Simulation summary

At the DFT (LDA) level, Pb5SSeTe3 (I4mm) shows a heat of formation of -0.47 eV/atom.

According to PBE+D3, tetragonal Cs2Ba2Cl3Br3 (P-4m2, no. 115) (remark: doubtful: it includes the strain energy of another functional's geometry) has a heat of formation of -2.43 eV/atom.

At the DFT-PBE level, cubic Zn2Ge (Fd-3m, no. 227) (remark: doubtful: it includes the strain energy of another functional's geometry) shows a heat of formation of 0.20 eV/atom.

At the PW91 level, monoclinic PdZnP4 (Pc, no. 7) shows a heat of formation of -0.21 eV/atom.